Computed values

[PBE] molybdenum phosphide (MoP) (space group P-6m2, no. 187), +2.4% (0001) biaxial strain, out-of-plane dimension fixed: lowest zone-centre optic mode frequency (negative when imaginary) = 352.9 cm^-1
[MACE-MPA-0 (machine-learned potential)] Hf3NiSi4 (space group Pm, no. 6): lowest zone-centre optic mode frequency (negative when imaginary) = 86.06 cm^-1
[PBEsol] 4H-germanium, biaxially strained by +1% in the (0001) plane: lowest zone-centre optic mode frequency (negative when imaginary) = 46.20 cm^-1
[PET-OMAD-S+D3(BJ) (machine-learned potential)] zinc blende indium nitride, biaxially strained by -3% in the (001) plane: lowest zone-centre optic mode frequency (negative when imaginary) = 470.6 cm^-1
[PET-OMat-S (machine-learned potential)] RuCoNi2 (space group F-43m, no. 216): lowest zone-centre optic mode frequency (negative when imaginary) = 172.1 cm^-1
[SevenNet-0 (machine-learned potential)] HfZrCo6B (space group P4mm) (remark: doubtful: it relaxed to a cell whose proportions differ from the given one's by over 8%): lowest zone-centre optic mode frequency (negative when imaginary) = 85.18 cm^-1
[PET-OMat-S (machine-learned potential)] Ga2Al2N3Sb (space group P3m1): lowest zone-centre optic mode frequency (negative when imaginary) = 43.35 cm^-1
[PET-OMAD-S (machine-learned potential)] Rb2Au2Zr2PN3 (space group Fmm2, no. 42): lowest zone-centre optic mode frequency (negative when imaginary) = -73.43 cm^-1
[PBEsol] ordered BaSe0.5S0.5 (space group P4/mmm, no. 123), biaxially strained by +3.6% in the (001) plane: lowest zone-centre optic mode frequency (negative when imaginary) = 52.61 cm^-1
[PBEsol] Sc2AlN3 (space group P-3m1, no. 164): lowest zone-centre optic mode frequency (negative when imaginary) = 185.8 cm^-1
[PW91] Al2NP (space group P3m1), +2.4% uniaxial strain along [1-100], other dimensions held (remark: doubtful: the k-mesh, or the interpolation on it, may be too coarse): lowest zone-centre optic mode frequency (negative when imaginary) = 147.2 cm^-1
[PBE] wurtzite ZnTe (space group P63mc): lowest zone-centre optic mode frequency (negative when imaginary) = 43.04 cm^-1
[non-SCC DFTB (tight binding)] low cristobalite (silica), +0.75% [110]/[001] shear strain: lowest zone-centre optic mode frequency (negative when imaginary) = 32.00 cm^-1
[PBE+D3(BJ)] trigonal Se (space group P3221), -1.5% uniaxial strain along [1-100]: lowest zone-centre optic mode frequency (negative when imaginary) = 126.5 cm^-1
[PET-OMAD-S (machine-learned potential)] BaIn2 (space group P4/nmm, no. 129), -4.5% strain along the [110] axis, no transverse cell relaxation: lowest zone-centre optic mode frequency (negative when imaginary) = 49.74 cm^-1
[PET-OMAD-S (machine-learned potential)] Nb3Ti2Si3 (space group P63/mcm, no. 193): lowest zone-centre optic mode frequency (negative when imaginary) = 66.08 cm^-1